tetragonal K2NiF4 (space group I4/mmm, #139), V_Ni (q = 0) defect, supercell of 28 atoms | DFT (r2SCAN) | net spin moment of the cell: 0.000 μB | largest spin moment on one atom: 1.719 μB
WSeTe, Se_Te (q = 0) defect in a sheet, biaxial strain ε_∥ = +1.2%, cell size 36 atoms, pure-element references | MACE-MPA-0 (machine-learned potential) | formation energy: -1.23 eV